Ga3 In3 N8 Sc2 (space group No. 156), neutral Sc-on-In antisite (site 3 of 3), 48-atom cell, μ<sub>i</sub> = μ<sub>i</sub>(pure element)
functional: PET-OMat-S (machine-learned potential)
formation energy: -3.49 eV

Au2 Ga2 Sr1 (space group No. 129), neutral Ga monovacancy (5-fold site), 30-atom cell, μ<sub>i</sub> = μ<sub>i</sub>(pure element)
functional: DFT-PBEsol
formation energy: 1.33 eV

Se6 Sn2 Te1, neutral Te-on-Sn antisite in a sheet, 27-atom cell, μ<sub>i</sub> = μ<sub>i</sub>(pure element)
functional: DFT-r2SCAN
formation energy: 1.42 eV

Ga1 Ru4 Zr3 (space group No. 166), neutral Ga-on-Ru antisite (14-fold site), 32-atom cell, μ<sub>i</sub> = μ<sub>i</sub>(pure element)
functional: OFR2
remark: doubtful: it includes the strain energy of another functional's geometry
formation energy: 0.35 eV